Calculations on an O vacancy near the interface of amorphous HfO2 on amorphous InGaZnO4 (0.1 Å into the amorphous InGaZnO4 from interface 2, at a site bonded to 2 Hf + 1 In + 1 Zn, Fermi level at the VBM of amorphous InGaZnO4, against O2 molecules) with HISS (remark: one site in one model; a nearby site is lower; a lower state of another sort isn't counted; a lower structure may be missing; not checked against measurements) yield an E_f (q = +2) of -3.16 eV.
Calculations on N occupying the oxygen site in a-In₂O₃ (n-type limit (E_F at the CBM), ½N₂ and ½O₂ reservoirs, O site with pre-defect bonds to In of 2.12, 2.15, 2.17 and 2.47 Å) with HISS (remark: a learned potential made the glass; not checked against measurements, and a related check on crystals missed; a single hole may be bound too weakly; one site in one model) yield an E_f (q = 0) of 4.66 eV.